[MACE-MPA-0 (machine-learned potential)] IrPt₃Rh₄ (space group R3̄m): Debye temperature (elastic) = 363.5 K
[vdW-DF2] stannite-type Cu₂ZnSiS₄: Debye temperature (elastic) = 359.1 K
[r2SCAN meta-GGA] PtAg (space group P6̄m2): Debye temperature (elastic) = 258.3 K
[DFT (PBEsol)] ZrIn₂Si (space group I4/mmm): Debye temperature (elastic) = 307.4 K
[DFT (PBEsol)] Rb₄ZnP₂ (space group R3̄m): Debye temperature (elastic) = 159.0 K
[DFT (PBEsol)] BaCaBiPO₆ (space group R3): Debye temperature (elastic) = 399.0 K
[DFT (PBEsol)] Y₃TaN₄ (space group Cmmm): Debye temperature (elastic) = 607.3 K
[SevenNet-0 (machine-learned potential)] ordered Cd₂Sn₀.₅Si₀.₅O₄ (space group P2/m): Debye temperature (elastic) = 369.0 K
[DFT (PBEsol)] AuGeSiP₃ (space group Cm): Debye temperature (elastic) = 332.3 K
[HSE06 hybrid DFT] ordered ZrIn₀.₅Al₀.₅ (space group P4/mmm): Debye temperature (elastic) = 360.7 K
[DFT (PBEsol)] MoRu2Cu (space group I4/mmm): Debye temperature (elastic) = 414.0 K
[DFT (PBEsol)] Zn₃Mg₃Se₅Te (space group P3m1): Debye temperature (elastic) = 238.1 K
[SOGGA] Zr₂AgGa (space group P4/mmm): Debye temperature (elastic) = 304.8 K
[DFT (PBEsol)] YAuGa (space group P6₃/mmc): Debye temperature (elastic) = 285.3 K
[DFT (PBEsol)] Zr₂TiSi₆ (space group C222): Debye temperature (elastic) = 618.5 K
[DFT (PBEsol)] ScTiPtGa (space group P4mm): Debye temperature (elastic) = 337.5 K
[DFT (PBEsol)] Mo₃TiC₄ (space group Cmmm): Debye temperature (elastic) = 772.6 K
[vdW-DF3-opt2] GaAl₃N₃P (space group Amm2): Debye temperature (elastic) = 680.0 K
[DFT (PBEsol)] Ca2SiSe5 (space group Cm): Debye temperature (elastic) = 183.4 K
[DFT (PBEsol)] Cd2Si2AsSb3 (space group C2): Debye temperature (elastic) = 239.7 K
[DFT (PBEsol)] Na₃Ba₃P₂Sb (space group P6̄2m): Debye temperature (elastic) = 252.7 K
[DFT (PBEsol)] Ti₂CN₄ (space group P3̄m1): Debye temperature (elastic) = 421.8 K
[DFT (PBEsol)] Ba₂Cu₂HfSe₅ (space group C2/m): Debye temperature (elastic) = 230.7 K
[HSE06 hybrid DFT] BaIn₂O₄ (space group I4₁/amd): Debye temperature (elastic) = 281.4 K